## CdZnSi$_{2}$P$_{4}$ (Pc, #7)
r2SCAN results
E$_{f}$: -0.33 eV per atom

## ZnTe (F-43m), interstitial H
the study of a defect in HSE06 (with r²SCAN's lattice and size correction) results
depth of the defect donor level from the conduction band edge (HSE06 hybrid functional): 1.03 eV
defect acceptor charge transition level (CTL) relative to E$_{V}$ from the HSE06 hybrid functional: 1.20 eV
depth of the deepest CTL from the closest band edge (HSE06 hybrid functional): 1.03 eV
HSE06 defect formation energy of interstitial hydrogen in the +1 charge state (Fermi level at the VBM, H$_{2}$ gas reservoir): 1.18 eV

## Li$_{10}$SrLa$_{4}$Al$_{4}$SiO$_{20}$ (Cm, #8)
PBE0 results
E$_{f}$: -2.85 eV per atom

## CuZnGeO$_{4}$ (P4$_{1}$22, #91)
r²SCANh results
calculated E$_{g}$: 2.56 eV

## rock-salt YN, (1 0 0) surface plane
r2SCAN results
ionisation energy: 3.32 eV

## Bi$_{3}$Ga$_{5}$O$_{12}$ (C2/c, #15)
r²SCAN+rVV10 results
mean atomic volume: 12.6 Å^3/atom

## ZrPtSi (Pnma, #62), (0 1 3) surface plane
r2SCAN results
vacuum work function: 4.22 eV

## Pb$_{6}$Nb$_{5}$Se$_{16}$ (Cm, #8), no spin
r²SCAN+rVV10 results
calculated E$_{g}$: 0.00 eV

## Hf$_{2}$Ta$_{4}$Rh$_{5}$Ir$_{2}$Sb$_{7}$ (C2, #5)
r2SCAN results
calculated density: 11.31 g cm⁻³
ΔE vs. competing phases: 28 meV per atom
cohesive energy per atom: 5.87 eV per atom

## Cs$_{2}$RbBi$_{2}$Ta$_{3}$O$_{12}$ (P2$_{1}$/m, #11)
r²SCAN+rVV10 results
degree of elongation of the equilibrium particle shape: 1.37
equilibrium morphology flatness: 3.56
fractional area of the dominant set of symmetry-equivalent faces on the Wulff polyhedron: 68 %
average surface energy γ$_{avg}$ of the Wulff particle: 0.30 J m-2
energy of formation of a 5 nm nanocrystal: -2.373 eV per atom

## MgZn$_{3}$O$_{4}$ (P$\bar{4}$3m, #215), ion: H, by: interstitial, directions: 3
r²SCAN (on a learned potential's structures, which DFT didn't relax again where its forces were small, with any size correction from that potential's own relaxations) results
migration energy E$_{m}$ for 3D diffusion of H_i: 0.71 eV

## Ca2PbF6 (I4/mmm)
r²SCAN+rVV10 results
E$_{f}$: -3.70 eV per atom